Computed values

rhodium adatom on ruthenium (0001) by DFT-PBEsol (remark: the same calculation in r2SCAN+rVV10 missed its lab check on metal adatoms) => adsorption energy relative to the free atom (negative = bound) -5.714 eV
germanium adatom on molybdenum (110) by r²SCAN+rVV10 (remark: not checked against measurements) => adsorption energy relative to the free atom (negative = bound) -5.291 eV
single copper adatom on tantalum (110) subjected to 3% in-plane biaxial compression by DFT-PBEsol (remark: the same calculation in r2SCAN+rVV10 missed its lab check on metal adatoms) => adsorption energy relative to the free atom (negative = bound) -4.019 eV
ruthenium adatom on tungsten (100) by DFT-PBEsol (remark: the same calculation in r2SCAN+rVV10 missed its lab check on metal adatoms) => adsorption energy relative to the free atom (negative = bound) -8.018 eV
iron adatom on silver (111) by RPBE (remark: the same calculation in r2SCAN+rVV10 missed its lab check on metal adatoms) => adsorption energy relative to the free atom (negative = bound) -1.798 eV
Cu self-adatom on Cu(111) with 25 at.% Ti in the outermost layer by RPBE (remark: the same calculation in r2SCAN+rVV10 missed its lab check on metal adatoms; the added element's arrangement is assumed) => adsorption energy relative to the free atom (negative = bound) -2.472 eV
a single Al adatom on TiN(111), with a full layer of NH in the places of the next N by r²SCAN+rVV10 (remark: this method missed its lab check on metal adatoms; an idealized termination) => adsorption energy relative to the free atom (negative = bound) -3.515 eV
a single Cu adatom on Rh(111) under 1.5% of biaxial tension by DFT-PBEsol (remark: the same calculation in r2SCAN+rVV10 missed its lab check on metal adatoms) => adsorption energy relative to the free atom (negative = bound) -3.447 eV